Simulation summary

At the DFT-r2SCAN level, BaRh₄Sb₁₂ in No. 204 shows a ρ of 7.99 g/cm3, a ΔE vs. competing phases of 24 meV atom⁻¹, an atomization energy per atom of 3.72 eV/atom and a total density of states (TDOS) at E_F of 0.47 per eV per atom.

According to DFT-PBEsol, FeSi in Pm-3m has a ρ of 6.84 g/cm3 and a total density of states (TDOS) at E_F of 0.23 per eV per atom. Measurements on FeSi (cubic, P213) find a density of 6.1 g/cm³ (298 K).

At the DFT-r2SCAN level, Cs2HfF6 in Amm2 shows a ρ of 5.35 g/cm3, a ΔE vs. competing phases of 81 meV atom⁻¹ and an atomization energy per atom of 5.08 eV/atom.

At the DFT-r2SCAN level, BaLaPt₂Sb₂ in No. 164 shows a ρ of 9.06 g/cm3, a ΔE vs. competing phases of -23 meV atom⁻¹, an atomization energy per atom of 4.98 eV/atom and a total density of states (TDOS) at E_F of 0.25 per eV per atom.

At the r²SCAN+rVV10 level, PtTe in No. 166 shows a ρ of 11.04 g/cm3, a ΔE vs. competing phases of 41 meV atom⁻¹, an atomization energy per atom of 4.64 eV/atom and a total density of states (TDOS) at E_F of 0.48 per eV per atom.

According to r²SCAN+rVV10, RbTlBr₂ in No. 123 has a ρ of 5.82 g/cm3, a ΔE vs. competing phases of 1 meV atom⁻¹ and an atomization energy per atom of 3.01 eV/atom.

According to DFT-r2SCAN, SmPtSn in No. 62 has a ρ of 11.35 g/cm3, a ΔE vs. competing phases of 8 meV atom⁻¹ and a total density of states (TDOS) at E_F of 0.48 per eV per atom.

At the DFT-r2SCAN level, Zn3PF3 in Pm-3m shows a ρ of 4.89 g/cm3, a ΔE vs. competing phases of 184 meV atom⁻¹ and an atomization energy per atom of 3.07 eV/atom.

At the r²SCAN+D3 level, MgS₂ in No. 72 shows a ρ of 2.70 g/cm3 and a ΔE vs. competing phases of 152 meV atom⁻¹.

According to DFT-r2SCAN, CaZnPF in R-3m has a ρ of 3.79 g/cm3, a ΔE vs. competing phases of 34 meV atom⁻¹ and an atomization energy per atom of 4.04 eV/atom.

According to r²SCAN+rVV10, In₃P₂SI in No. 31 has a ρ of 4.64 g/cm3, a ΔE vs. competing phases of 33 meV atom⁻¹ and an atomization energy per atom of 3.26 eV/atom.

At the DFT-PBEsol level, CaRu₃B₂ in No. 191 shows a ρ of 7.83 g/cm3 and a total density of states (TDOS) at E_F of 1.00 per eV per atom.

At the r²SCAN+rVV10 level, Li₂BaBi₂ in No. 129 shows a ρ of 6.79 g/cm3, a ΔE vs. competing phases of -22 meV atom⁻¹, an atomization energy per atom of 2.95 eV/atom and a total density of states (TDOS) at E_F of 0.39 per eV per atom.

At the optB86b-vdW level, LuInS₂ in No. 166 shows a ρ of 6.07 g/cm3 and a ΔE vs. competing phases of 4 meV atom⁻¹.

At the DFT-r2SCAN level, CuIn₆ in No. 123 shows a ρ of 7.42 g/cm3, an atomization energy per atom of 2.60 eV/atom and a total density of states (TDOS) at E_F of 0.434 per eV per atom.

At the DFT-r2SCAN level, Pt₂AlSbO₈ in No. 44 shows a ρ of 8.74 g/cm3, a ΔE vs. competing phases of 0 meV atom⁻¹ and an atomization energy per atom of 4.82 eV/atom.

At the rev-vdW-DF2 level, SnCl₄ (tin tetrachloride) in No. 215 shows a ρ of 2.83 g/cm3 and a ΔE vs. competing phases of 9 meV atom⁻¹.

At the DFT-r2SCAN level, ScRhPdSn in No. 216 shows a ρ of 9.13 g/cm3, a ΔE vs. competing phases of 44 meV atom⁻¹, an atomization energy per atom of 5.08 eV/atom and a total density of states (TDOS) at E_F of 0.58 per eV per atom.

According to r²SCAN+rVV10, KRhAs in No. 129 has a ρ of 4.32 g/cm3, a ΔE vs. competing phases of -3 meV atom⁻¹, an atomization energy per atom of 3.85 eV/atom and a total density of states (TDOS) at E_F of 0.55 per eV per atom.

According to vdW-DF-cx, ThBeAlC₂ in No. 156 has a ρ of 7.74 g/cm3 and a total density of states (TDOS) at E_F of 0.32 per eV per atom.

At the DFT-r2SCAN level, ilmenite FeTiO3 in R-3 shows a ρ of 4.91 g/cm3, a ΔE vs. competing phases of 28 meV atom⁻¹ and an atomization energy per atom of 6.12 eV/atom. In experiments on it, the density is 4.7 g/cm³ (ilmenite, specific gravity).

At the DFT-r2SCAN level, Na2PtS2 in Cmc21 shows a ρ of 5.07 g/cm3, a ΔE vs. competing phases of -30 meV atom⁻¹ and an atomization energy per atom of 3.78 eV/atom.

According to DFT-r2SCAN, CaZr2S4 in C2/m has a ρ of 3.78 g/cm3, a ΔE vs. competing phases of 43 meV atom⁻¹, an atomization energy per atom of 5.60 eV/atom and a total density of states (TDOS) at E_F of 0.42 per eV per atom.

According to DFT-r2SCAN, LaCo2Ge2 in I4/mmm has a ρ of 7.70 g/cm3, a ΔE vs. competing phases of -13 meV atom⁻¹, an atomization energy per atom of 4.77 eV/atom and a total density of states (TDOS) at E_F of 0.64 per eV per atom.